Computed values

r2SCAN on r2SCAN+rVV10 geometries predicts that a C atom (bonded to 3 H and C; one of 6 alike) of intact adsorbed W(NtBu)2(NMe2)2 on (-111)-oriented monoclinic HfO2 after surface hydroxylation (2.3 × 10¹⁴ terminal and 2.3 × 10¹⁴ bridging OH groups/cm²) (coverage 0.57 per nm²) (remark: at best metastable, as a reacted form is lower) has a Bader charge of C (ground state) of 0.01 e, a Bader charge of C (with the core hole, counting its charge) of -1.09 e, an adsorbate's gain of Bader electrons with the core hole (which overstates the charge transfer) of 0.12 and a range of the initial-state C 1s shifts over the like atoms (highest less lowest) of 0.28 eV.
r2SCAN on r2SCAN+rVV10 geometries predicts that a C atom (bonded to H and 2 C, and to Si of the surface) of intact adsorbed Ru(EtCp)2 on clean β-Si3N4(0001) slab (coverage 0.67 per nm²) (remark: the surface is metastable, as it has a lower form; partly dissociated, with a bond stretched by over 18%) has a Bader charge of C (ground state) of -0.65 e, a Bader charge of C (with the core hole, counting its charge) of -1.35 e and an adsorbate's gain of Bader electrons with the core hole (which overstates the charge transfer) of 0.34.